Calculated properties

Formula  System  Theory  Remark  Mean ICOHP per Cl–Au bond for added Cl coordinated to 2 Au and lying more than 0.6 Å below at least one of them [eV]  Mean ICOBI per Cl–Au bond for added Cl coordinated to 2 Au and lying more than 0.6 Å below at least one of them
gold (111) surface, bare before adsorption, with 20.6 × 10¹⁴ Cl atoms/cm² adsorbed  simulation cell with a 0.87 nm² cross-section parallel to the surface  r2SCAN+rVV10  a lower structure may exist; a rebuilt layer, which a real surface needn't reach; from a provisional projection  -1.84  0.29